- Sc3InS [Pm-3m]: r²SCAN-L density of states within about 0.4 eV of the Fermi level 0.641 states/eV per atom
- ordered HfAs0.5P0.5 [R-3m], W_Hf, 1 of 32 replaced: DFT-PBEsol density of states within about 0.4 eV of the Fermi level 0.392 states/eV per atom
- CoHfIn5 [P4/mmm], Va_In[0] (12-fold site), 28-atom simulation cell: HISS density of states within about 0.4 eV of the Fermi level 0.307 states/eV per atom
- beta-molybdenum digermanide [I4/mmm]: r²SCAN+rVV10 density of states within about 0.4 eV of the Fermi level 0.197 states/eV per atom
- Ca2CuGe3Ni4 [P-4m2], Ni_Ge[0] (4-fold site), 30-atom simulation cell: DFT-r2SCAN density of states within about 0.4 eV of the Fermi level 0.623 states/eV per atom
- AuCa2Ge4Pt3 [P-4m2], Va_Ge[0] (site 2 of 3), 30-atom simulation cell: r²SCAN+SOC density of states within about 0.4 eV of the Fermi level 0.407 states/eV per atom
- ordered Hf0.25Ti0.75Ge0.5Si1.5 [C2], Sb_Ge (10-fold site), 1 of 6 replaced: DFT-PBEsol density of states within about 0.4 eV of the Fermi level 0.333 states/eV per atom
- NbSbZr [I4/mmm]: DFT-r2SCAN density of states within about 0.4 eV of the Fermi level 0.502 states/eV per atom
- CrGeMnV [F-43m], neutral antisite vanadium on the Mn sublattice, 32-atom simulation cell: DFT-r2SCAN (remark: doubtful) density of states within about 0.4 eV of the Fermi level 0.484 states/eV per atom, spin polarisation near the Fermi level -81.28 %, net spin moment of the cell 18 μB, largest spin moment on one atom 1.968 μB
- Ag5Au5Ba2 [Pmmm]: r²SCAN-L density of states within about 0.4 eV of the Fermi level 0.384 states/eV per atom
- AlCrMoV3 [I4/mmm]: DFT-PBEsol density of states within about 0.4 eV of the Fermi level 0.871 states/eV per atom, shear modulus (Hill average) 75.86 GPa, Young's modulus (Hill average) 201.7 GPa, highest zone-centre vibration of the computed cell 369.9 cm⁻¹, energy of mixing from V3Cr2Al and V3Mo2Al in the P4/mmm structure 13.59 meV/atom, Poisson's ratio (Hill average) 0.329
- chromium diboride (CrB2) [P6_3/mmc], Cr_B[0] (site 2 of 3), 48-atom simulation cell: DFT-PBEsol density of states within about 0.4 eV of the Fermi level 0.384 states/eV per atom